Simulation summary

At the DD-PBE0 on r2SCAN+rVV10 cells level, organosilicate glass (SiCOH) with one methyl group to three Si (remark: the glass is a bond-switching model) shows a computed electronic gap with band tails included of 10.12 eV.
At the hybrid DFT (HSE06) level, amorphous Ga-Sn-O (Ga:Sn = 1:1) (remark: a learned potential made the glass; this method's gaps are too narrow, to judge by measurements; larger cells give narrower gaps) shows a computed E<sub>g</sub> (incl. band tails) of 2.63 eV.